Computed values

- ZrMoSe$_{3}$Te (No. 156), at a pressure of 4 GPa: BEEF-vdW atomic volume 22.6 Å^3/atom